compound, symmetry, functional, remark, mixing energy relative to Hg2SSe and Zn2SSe in the I-42d structure [meV atom⁻¹]
Zn3HgS2Se2, C2, HSE06, doubtful: it includes the strain energy of another functional's geometry, 7.500